tetragonal Al<sub>2</sub>AsP (space group P-4m2, #115) | MACE-MPA-0+D3(BJ) (machine-learned potential) | excess enthalpy over a mechanical mixture of F-43m AlP and F-43m AlAs 5.605 meV atom⁻¹